| Crystal | Symmetry | System | Functional | Adsorption energy of H by a learned potential, on a structure that it relaxed and DFT didn't [eV] | Adsorption energy of CO by a learned potential, on a structure that it relaxed and DFT didn't [eV] | Adsorption energy of H less that of CO by a learned potential, on a structure that it relaxed and DFT didn't [eV] |
|---|---|---|---|---|---|---|
| KNi4As2 | R-3m | (0001) surface, slab: large | learned potential, on a structure that it relaxed and DFT didn't | -0.08 | -0.98 | 0.90 |